First-principles data

Q: What does DFT (r2SCAN) give for Na3Se6V2Zr in C2/m?
A: The largest spin moment within a sphere is 2.14 μB.

Task: estimate the DFT (r2SCAN) result for LaCuF6 in R-3m.
Answer: electrons per atom (filled shells, F 2p) 5.6 and band centre from the valence band top (filled shells, F 2p) -2.04 eV

Q: What does DFT (r2SCAN) give for PtAu in Cmmm?
A: The absorption of a small sphere in water (400 to 700 nm) is 19 μm²/μm³ and the absorption of a small sphere in water (700 to 1350 nm) is 3.3 μm²/μm³.

Task: estimate the r2SCAN+rVV10 result for BrScSe in Pmmn.
Answer: hole density of states mass 1.2 m_e, effective density of valence states at 300 K 3.4e+19 per cm³ and distance to the next valence band 0.18 eV

Q: What does DFT (r2SCAN) give for Co2HfMg in Fm-3m?
A: The reflectance (450 nm) is 50 %, the reflectance (550 nm) is 49 %, the reflectance (633 nm) is 51 % and the reflectance (650 nm) is 51 %.

Task: estimate the r2SCAN+rVV10 result for CTe2Y3 in Immm.
Answer: formation energy -1.21 eV/atom

Task: estimate the DFT (r2SCAN) result for PdSnAs in F-43m.
Answer: absorption of a small sphere in water (400 to 700 nm) 13 μm²/μm³ and absorption of a small sphere in water (700 to 1350 nm) 6.6 μm²/μm³

Task: estimate the DFT (r2SCAN) result for SrNp2N4 in I41/amd.
Answer: electron density of states mass 5.7 m_e, effective density of conduction states at 300 K 3.4e+20 per cm³, distance to the next conduction band of its spin 0.00 eV, distance to the conduction bottom of the other spin 0.56 eV, hole mass 2.8 m_e and hole density of states mass 2.7 m_e